Calculated properties

WC predicts that Ba$_{2}$F$_{6}$Sn in Immm, #71 has a m$_{h}$* (harmonic average over directions) of 2.658 m_0.
WC predicts that BiLaRb$_{2}$Se$_{4}$ in P2/m, #10 has a m$_{h}$* (harmonic average over directions) of 0.604 m_0.
PBEsol gives Cl$_{4}$F$_{2}$GeK$_{2}$ in I4/mmm, #139 (remark: doubtful) a m$_{h}$* (harmonic average over directions) of 1.262 m_0.
BEEF-vdW predicts that Mg$_{2}$NaP$_{2}$Rb in P4mm, #99 (remark: doubtful) has a m$_{h}$* (harmonic average over directions) of 0.767 m_0.
mBEEF gives AsBrSr$_{2}$ in R$\bar{3}$m, #166 a m$_{h}$* (harmonic average over directions) of 0.852 m_0.
r2SCAN+D3(BJ) predicts that CaO$_{4}$Sc$_{2}$ in Fd$\bar{3}$m, #227 has a m$_{h}$* (harmonic average over directions) of 1.556 m_0.
PBEsol gives GaNbO$_{4}$ in I$\bar{4}$, #82 (remark: doubtful) a m$_{h}$* (harmonic average over directions) of 3.825 m_0, a c$_{11}$ of 82.79 GPa, a c$_{12}$ of 35.58 GPa, a c$_{13}$ of 51.74 GPa, a c$_{33}$ of 76.00 GPa and a Poisson's ratio (Hill) of 0.368.
PBEsol predicts that Cu$_{2}$LiNaS$_{2}$ in Imm2, #44 has a m$_{h}$* (harmonic average over directions) of 0.238 m_0, a shear modulus (VRH average) of 21.71 GPa, a Young's modulus (Voigt–Reuss–Hill average) of 57.44 GPa, a largest normal-mode wavenumber at the simulation cell's Brillouin-zone center of 359.1 cm-1, a ΔH$_{mix}$ relative to NaCuS (P63/mmc) and LiCuS (P63/mmc) of 18.24 meV per atom and a Poisson's ratio (Hill) of 0.323.
N12 gives Al$_{4}$As$_{3}$BP$_{2}$ in R3m, #160 a m$_{h}$* (harmonic average over directions) of 0.242 m_0.
PBEsol predicts that AgLaMoO$_{8}$W in I$\bar{4}$, #82 (remark: doubtful) has a m$_{h}$* (harmonic average over directions) of 5.299 m_0.
r2SCAN predicts that BaTiN2 in P4/nmm (remark: doubtful: two programs disagree under PBEsol) has a m$_{h}$* (harmonic average over directions) of 0.844 m_0.
PBEsol gives CaGeSr in F$\bar{4}$3m, #216 a m$_{h}$* (harmonic average over directions) of 0.498 m_0, a shear modulus (VRH average) of 19.48 GPa, a Young's modulus (Voigt–Reuss–Hill average) of 48.87 GPa, a c$_{11}$ of 73.62 GPa and a c$_{12}$ of 12.96 GPa.
TASK gives AgCsRbSb in Ama2, #40 a m$_{h}$* (harmonic average over directions) of 2.527 m_0.
AK13 gives AlGa$_{3}$InP$_{5}$ in R3m, #160 a m$_{h}$* (harmonic average over directions) of 0.424 m_0.
TASK predicts that Cd$_{4}$PbSTe$_{4}$ in R3m, #160 has a m$_{h}$* (harmonic average over directions) of 0.427 m_0.
PBEsol gives B$_{2}$O$_{3}$S$_{3}$SnZr in P1, #1 a m$_{h}$* (harmonic average over directions) of 1.482 m_0, a shear modulus (VRH average) of 16.07 GPa, a Young's modulus (Voigt–Reuss–Hill average) of 40.62 GPa, a Poisson's ratio (Hill) of 0.263 and a polycrystalline longitudinal sound velocity of 3.736 km s⁻¹.
revTPSS gives Al$_{4}$N$_{3}$P in Cm, #8 a m$_{h}$* (harmonic average over directions) of 0.397 m_0.
WC gives Sr2AuO2F in R-3m (remark: doubtful) a m$_{h}$* (harmonic average over directions) of 5.091 m_0.
PBEsol predicts that Br$_{3}$Cl$_{2}$NbRb$_{2}$Se in Fmm2, #42 (remark: doubtful) has a m$_{h}$* (harmonic average over directions) of 1.168 m_0.
PBEsol gives Ga$_{2}$MgS$_{2}$SeTe in P1, #1 a m$_{h}$* (harmonic average over directions) of 0.376 m_0, a shear modulus (VRH average) of 19.12 GPa, a Young's modulus (Voigt–Reuss–Hill average) of 48.94 GPa, a largest normal-mode wavenumber at the simulation cell's Brillouin-zone center of 335.6 cm-1, a ΔH$_{mix}$ relative to MgGa$_{2}$Se$_{3}$Te (P1) and MgGa$_{2}$S$_{3}$Te (P1) of 0.725 meV per atom and a Poisson's ratio (Hill) of 0.280.
mBEEF predicts that MgBe2ZnS4 in P-42m has a m$_{h}$* (harmonic average over directions) of 0.578 m_0.
r2SCAN predicts that As$_{4}$CaP$_{2}$Sr$_{5}$ in Amm2, #38 has a m$_{h}$* (harmonic average over directions) of 0.579 m_0, a largest normal-mode wavenumber at the simulation cell's Brillouin-zone center of 387.0 cm-1 and a ΔH$_{mix}$ relative to Ca$_{3}$As$_{2}$P (P$\bar{6}$2m) and Sr$_{3}$As$_{2}$P (P$\bar{6}$2m) of 5.428 meV per atom.
r2SCAN predicts that AlBGaInSb$_{4}$ in I$\bar{4}$, #82 has a m$_{h}$* (harmonic average over directions) of 0.113 m_0.
r2SCAN gives ILi$_{4}$N in R$\bar{3}$m, #166 (remark: doubtful) a m$_{h}$* (harmonic average over directions) of 0.988 m_0.